amorphous In-Zn-O with In:Zn = 1:2, In atom (neighbours O at 2.05, 2.11, 2.13, 2.22 and 2.24 Å; nearest metal Zn at 3.06 Å; 4.64 Å from the defect) at an O vacancy with one H 2.7 Å away (charge 0; as H on metal; the missing O was bonded to 1 In and 3 Zn; the metals nearest to the vacant site are Zn at 1.8 Å, Zn at 1.9 Å, Zn at 1.9 Å, In at 2.6 Å and In at 2.9 Å) by LAK on r2SCAN geometries (remark: not checked against measurements; a learned potential made the glass; it may ionize in a larger cell; the isotropic part lacks core polarization; this form is never the stable one in HSE06) => isotropic ¹¹⁵In HFCC 86.0 MHz, principal hyperfine parameter A$_{ii}$ of ¹¹⁵In (smallest in magnitude) 85.0 MHz, ¹¹⁵In hyperfine coupling tensor principal component (intermediate in magnitude) 86.0 MHz, ¹¹⁵In HFCC (largest-magnitude principal component) 87.0 MHz
InGaZnO$_{4}$ (amorphous, quench rate = 270 K/ps), In atom (neighbours O at 2.06, 2.08, 2.12, 2.22, 2.41 and 2.44 Å; nearest metal Zn at 2.99 Å; 5.47 Å from the defect) at an O vacancy holding one H (charge 0; as H on metal; the missing O was bonded to 1 In, 1 Ga and 1 Zn; nearest metals Ga at 1.3 Å, Zn at 2.2 Å, In at 2.3 Å, In at 3.1 Å and Ga at 3.5 Å) by r²SCAN (remark: not checked against measurements; a learned potential made the glass; it may ionize in a larger cell; this method's Ga and In couplings were 30 to 70% too small in two measured radicals; the isotropic part lacks core polarization; this form is never the stable one in HSE06) => isotropic ¹¹⁵In HFCC 77.9 MHz, principal hyperfine parameter A$_{ii}$ of ¹¹⁵In (smallest in magnitude) 77.3 MHz, ¹¹⁵In hyperfine coupling tensor principal component (intermediate in magnitude) 77.5 MHz, ¹¹⁵In HFCC (largest-magnitude principal component) 78.8 MHz
amorphous In-Zn-O with In:Zn = 2:1, In atom (neighbours O at 2.09, 2.12, 2.19, 2.21, 2.26 and 2.52 Å; nearest metal Zn at 3.13 Å; 6.17 Å from the defect) at an O vacancy holding one H (charge 0; as H on metal; the missing O was bonded to 2 In and 2 Zn; nearest metals Zn at 1.8 Å, Zn at 2.1 Å, In at 2.5 Å, In at 2.8 Å and In at 3.1 Å) by r²SCAN (remark: not checked against measurements; a learned potential made the glass; it may ionize in a larger cell; this method's Ga and In couplings were 30 to 70% too small in two measured radicals; the isotropic part lacks core polarization; this form is never the stable one in HSE06) => isotropic ¹¹⁵In HFCC 81.0 MHz, principal hyperfine parameter A$_{ii}$ of ¹¹⁵In (smallest in magnitude) 79.6 MHz, ¹¹⁵In hyperfine coupling tensor principal component (intermediate in magnitude) 79.8 MHz, ¹¹⁵In HFCC (largest-magnitude principal component) 83.5 MHz
amorphous In-Zn-O with In:Zn = 1:5, In atom (neighbours O at 2.13, 2.14, 2.15 and 2.20 Å; nearest metal Zn at 2.98 Å; 2.73 Å from the defect) with the most spin in its sphere at an O vacancy holding one H (charge 0; as H on metal; the missing O was bonded to 1 In and 3 Zn; nearest metals Zn at 1.9 Å, Zn at 2.2 Å, Zn at 2.2 Å, In at 2.7 Å and Zn at 3.1 Å) by r²SCAN (remark: not checked against measurements; a learned potential made the glass; it may ionize in a larger cell; this method's Ga and In couplings were 30 to 70% too small in two measured radicals; the isotropic part lacks core polarization; this form is never the stable one in HSE06) => isotropic ¹¹⁵In HFCC 2344 MHz, principal hyperfine parameter A$_{ii}$ of ¹¹⁵In (smallest in magnitude) 2279 MHz, ¹¹⁵In hyperfine coupling tensor principal component (intermediate in magnitude) 2281 MHz, ¹¹⁵In HFCC (largest-magnitude principal component) 2470 MHz
amorphous In-Ga-Zn-O (In:Ga:Zn = 4:2:3), In atom (neighbours O at 2.06, 2.11, 2.16, 2.18 and 2.26 Å; nearest metal In at 3.15 Å; 5.34 Å from the defect) at an O vacancy holding one H (charge 0; as H on metal; the missing O was bonded to 2 In and 1 Zn; nearest metals Zn at 1.8 Å, In at 1.8 Å, In at 3.3 Å, Ga at 3.5 Å and In at 3.5 Å) by HSE06 on r2SCAN geometries (remark: not checked against measurements; a learned potential made the glass; it may ionize in a larger cell; this method's Ga and In couplings were 30 to 70% too small in two measured radicals; the isotropic part lacks core polarization; this form is never the stable one in HSE06) => isotropic ¹¹⁵In HFCC 74.3 MHz, principal hyperfine parameter A$_{ii}$ of ¹¹⁵In (smallest in magnitude) 72.6 MHz, ¹¹⁵In hyperfine coupling tensor principal component (intermediate in magnitude) 72.8 MHz, ¹¹⁵In HFCC (largest-magnitude principal component) 77.5 MHz
amorphous In-Ga-Zn-O (In:Ga:Zn = 1:1:4), In atom (neighbours O at 2.10, 2.11, 2.12, 2.15 and 2.23 Å; nearest metal Zn at 2.98 Å; 4.83 Å from the defect) at an O vacancy holding one H (charge 0; as H on metal; the missing O was bonded to 1 Ga and 2 Zn; nearest metals Zn at 1.7 Å, Ga at 1.8 Å, Zn at 2.1 Å, Zn at 3.1 Å and Zn at 3.2 Å) by LAK on r2SCAN geometries (remark: not checked against measurements; a learned potential made the glass; it may ionize in a larger cell; the isotropic part lacks core polarization; this form is never the stable one in HSE06) => isotropic ¹¹⁵In HFCC 122 MHz, principal hyperfine parameter A$_{ii}$ of ¹¹⁵In (smallest in magnitude) 120 MHz, ¹¹⁵In hyperfine coupling tensor principal component (intermediate in magnitude) 120 MHz, ¹¹⁵In HFCC (largest-magnitude principal component) 128 MHz
amorphous In-Zn oxide (In:Zn = 5:1), In atom (neighbours O at 2.06, 2.09, 2.13, 2.15 and 2.42 Å; nearest metal In at 3.15 Å; 2.48 Å from the defect) at an O vacancy with one H 3.6 Å away (charge 0; as H on metal; the missing O was bonded to 4 In; the metals nearest to the vacant site are In at 2.0 Å, In at 2.2 Å, In at 2.4 Å, In at 2.5 Å and In at 3.5 Å) by r²SCAN (remark: not checked against measurements; a learned potential made the glass; it may ionize in a larger cell; this method's Ga and In couplings were 30 to 70% too small in two measured radicals; the isotropic part lacks core polarization; this form is never the stable one in HSE06) => isotropic ¹¹⁵In HFCC 200 MHz, principal hyperfine parameter A$_{ii}$ of ¹¹⁵In (smallest in magnitude) 198 MHz, ¹¹⁵In hyperfine coupling tensor principal component (intermediate in magnitude) 199 MHz, ¹¹⁵In HFCC (largest-magnitude principal component) 204 MHz
amorphous In-Ga-Zn-O (In:Ga:Zn = 2:1:3), In atom (neighbours O at 2.10, 2.13, 2.15, 2.17 and 2.21 Å; nearest metal In at 3.20 Å; 4.49 Å from the defect) at an O vacancy with one H 2.9 Å away (charge 0; as H on metal; the missing O was bonded to 3 In; the metals nearest to the vacant site are In at 2.1 Å, In at 2.5 Å, In at 2.6 Å, Ga at 2.7 Å and Ga at 3.1 Å) by LAK on r2SCAN geometries (remark: not checked against measurements; a learned potential made the glass; the structure isn't a minimum in HSE06; it may ionize in a larger cell; the isotropic part lacks core polarization; this form is never the stable one in HSE06) => isotropic ¹¹⁵In HFCC 114 MHz, principal hyperfine parameter A$_{ii}$ of ¹¹⁵In (smallest in magnitude) 113 MHz, ¹¹⁵In hyperfine coupling tensor principal component (intermediate in magnitude) 114 MHz, ¹¹⁵In HFCC (largest-magnitude principal component) 115 MHz
amorphous In-Zn-O with In:Zn = 1:1, metal with the most spin at an O vacancy holding one H (charge 0; with one electron trapped on metals) by LAK on r2SCAN geometries (remark: not checked against measurements; a learned potential made the glass; the isotropic part lacks core polarization; such forms are almost never the stable ones; most sites may ionize in a larger cell; some sites have a separate and much higher structure than the next lower charge's) => ⟨A$_{iso}$(¹¹⁵In)⟩ over 5 sites where that is In 3618 MHz, ¹¹⁵In isotropic hyperfine constant A$_{iso}$ (lowest of the 5 sites at which that atom is In) 1907 MHz, highest ¹¹⁵In Fermi contact hyperfine coupling over 5 sites where the metal in question is In 7878 MHz, site-to-site 1σ variation in the isotropic hyperfine coupling of ¹¹⁵In over the 5 sites where that is In 2421 MHz
amorphous In-Ga-Zn-O (In:Ga:Zn = 5:1:6), In atom (neighbours O at 2.06, 2.12, 2.18 and 2.27 Å; nearest metal Zn at 2.75 Å; 2.03 Å from the defect) with the most spin in its sphere at an O vacancy holding one H (charge 0; as H on metal; the missing O was bonded to 2 In and 2 Zn; nearest metals Zn at 1.9 Å, In at 2.0 Å, In at 2.0 Å, Zn at 2.3 Å and Zn at 3.1 Å) by LAK on r2SCAN geometries (remark: not checked against measurements; a learned potential made the glass; it may ionize in a larger cell; the isotropic part lacks core polarization; this form is never the stable one in HSE06) => isotropic ¹¹⁵In HFCC 2450 MHz, principal hyperfine parameter A$_{ii}$ of ¹¹⁵In (smallest in magnitude) 2372 MHz, ¹¹⁵In hyperfine coupling tensor principal component (intermediate in magnitude) 2378 MHz, ¹¹⁵In HFCC (largest-magnitude principal component) 2599 MHz
amorphous In-Ga-Zn-O (In:Ga:Zn = 10:1:1), In atom (neighbours O at 2.11, 2.18, 2.28, 2.31, 2.35, 2.43 and 2.58 Å; nearest metal In at 3.03 Å; 4.6 Å from the defect) at an O vacancy (charge +1; the missing O was bonded to 2 In and 1 Ga; nearest metals In at 1.8 Å, In at 2.2 Å, Ga at 2.8 Å, In at 3.2 Å and In at 3.5 Å) by r²SCAN (remark: not checked against measurements; a learned potential made the glass; it may ionize in a larger cell; this method's Ga and In couplings were 30 to 70% too small in two measured radicals; the isotropic part lacks core polarization; this form is never the stable one in HSE06) => isotropic ¹¹⁵In HFCC 73.4 MHz, principal hyperfine parameter A$_{ii}$ of ¹¹⁵In (smallest in magnitude) 72.8 MHz, ¹¹⁵In hyperfine coupling tensor principal component (intermediate in magnitude) 73.2 MHz, ¹¹⁵In HFCC (largest-magnitude principal component) 74.2 MHz
amorphous In-Ga-O with In:Ga = 3:1, In atom (neighbours O at 2.09, 2.14, 2.14, 2.18, 2.19 and 2.47 Å; nearest metal In at 3.24 Å; 4.74 Å from the defect) at an O vacancy with one H 3.4 Å away (charge 0; as H on metal; the missing O was bonded to 2 In and 1 Ga; the metals nearest to the vacant site are In at 2.0 Å, In at 2.1 Å, In at 3.4 Å, In at 3.5 Å and In at 3.7 Å) by HSE06 on r2SCAN geometries (remark: not checked against measurements; a learned potential made the glass; this method's Ga and In couplings were 30 to 70% too small in two measured radicals; the isotropic part lacks core polarization; this form is never the stable one in HSE06) => isotropic ¹¹⁵In HFCC 48.5 MHz, principal hyperfine parameter A$_{ii}$ of ¹¹⁵In (smallest in magnitude) 45.3 MHz, ¹¹⁵In hyperfine coupling tensor principal component (intermediate in magnitude) 45.9 MHz, ¹¹⁵In HFCC (largest-magnitude principal component) 54.2 MHz